{"compound": "B5P2AsSb2", "space_group": "Imm2", "system": "(010) surface, 6.8 Å film", "method": "optB86b-vdW", "IP [eV]": 4.9}
{"compound": "HfGaAl", "space_group": "P4/nmm", "system": "(100) surface, 9.6 Å film", "method": "DFT-PBEsol", "surface energy σ [J m-2]": 1.8}
{"compound": "RbCl₂F", "space_group": "P4/mmm, No. 123", "system": "neutral F-site vacancy, 32 atoms/cell", "method": "DD-RSH-CAM", "computed largest Eg near the Fermi energy [eV]": 4.826, "computed energy of the lowest unoccupied state relative to the highest occupied state [eV]": 4.826, "net magnetic moment of the simulation cell (spin only) [Bohr magnetons]": 1, "highest spin moment of any atom [Bohr magnetons]": 0.542}
{"compound": "SnGe2", "space_group": "C2/m", "method": "DFT (r2SCAN)", "cell volume per atom [Å³ per atom]": 27}
{"compound": "TiTaSn", "system": "(001) film, about 7 Å thick", "method": "PBEsol+DMFT", "computed energy gap [eV]": 0.0}
{"compound": "(110)-oriented ordered Fe₂Ga₀.₅Al₂.₅ surface", "space_group": "P4/mmm, No. 123", "system": "d_slab = 4.1 Å", "method": "HSE12", "computed energy gap [eV]": 0.0}
{"compound": "(110)-oriented Bi₃SbS₆ surface", "space_group": "Cmc2₁, No. 36", "system": "d_slab = 8.5 Å", "method": "hybrid DFT (HSE06)", "computed energy gap [eV]": 2.2}
{"compound": "(100)-oriented RuCoNi surface", "space_group": "C2/m, No. 12", "system": "d_slab = 20.9 Å", "method": "SOGGA", "remark": "doubtful: it includes the strain energy of another functional's geometry", "surface energy σ [J m-2]": 2.8}